WSeS, 2D form
functional: PBE+rVV10L
remark: doubtful
electron affinity (EA): 3.33 eV

MoPt2-type VNi₂
functional: PW91
electronic density of states near the Fermi level (within about 0.2 eV): 0.844 states/eV per atom
average band velocity magnitude at EF: 3.528 10⁵ m/s

hcp In
functional: r2SCAN+D4
electronic density of states near the Fermi level (within about 0.4 eV): 0.455 states/eV per atom

ZrCuSiAs [P4/nmm], (100) surface, 3.6 Å film
functional: RPBE
work function Φ: 4.51 eV

rhombohedral ordered SnS₀.₂Se₀.₈ [R-3m], (11-20) face, film 4.2 angstroms in thickness
functional: DFT-PBEsol
surface energy: 0.23 J m⁻²

orthorhombic In₃PAsSb [Imm2], (100) face, film 6.5 angstroms in thickness
functional: LAK
computed Eg^dir: 0.947 eV

rhombohedral Mo₂N [R-3m], (11-20) face, film 4.3 angstroms in thickness
functional: DFT-PBEsol
average nearest-neighbor distance ⟨dNN⟩: 1.979 Å
slab thickness d between the centres of the outermost atoms: 3.311 Å
shortest nearest-neighbor distance: 1.942 Å

Cr3Si-type Mo₃Al, neutral H interstitial (Hᵢ), 32-atom cell, Mo-rich growth conditions
functional: PET-OMAD-S (machine-learned potential)
formation energy: 0.43 eV